wurtzite GaN in P63mc, Cd on Ga's site next to S on N's site, charge +1, spin 1/2, about C1 symmetry, nucleus: Ga with 4 N at 1.93 to 1.95 Å, 1.95 Å from the atom with the most spin, the lower in isotropic coupling's size of 2 such by DFT-HSE06 (remark: the isotropic part lacks core polarization) → A_iso(⁶⁹Ga) -82.3 MHz, ⁶⁹Ga anisotropic hyperfine parameter b (A∥ = a + 2b) 1.84 MHz